First-principles data

Q: What does DFT (r2SCAN) give for GdLiPtSn in F-43m?
A: The electron effective mass is 0.90 mₑ.

Task: estimate the r2SCAN+rVV10 result for La2Se5Zr in Pnma.
Answer: electron effective mass 0.84 mₑ

Q: What does r2SCAN+rVV10 give for BaOSSn in Pbcm?
A: The electron effective mass is 1.30 mₑ.

Q: What does DFT (r2SCAN) give for AgRh(SO4)2 in C2/m?
A: The electron effective mass is 1.90 mₑ.

Task: estimate the r2SCAN+rVV10 result for DyNd2S6Tl3 in C2/m.
Answer: electron effective mass 0.98 mₑ

Task: estimate the DFT (r2SCAN) result for MnNpO8Sc2 in Cmmm.
Answer: electron effective mass 2.40 mₑ

Task: estimate the r2SCAN+rVV10 result for AsBa3P in P2_1/c.
Answer: electron effective mass 1.30 mₑ

Q: What does r2SCAN+U give for LiMnO7P2 in C2?
A: The electron effective mass is 1.00 mₑ.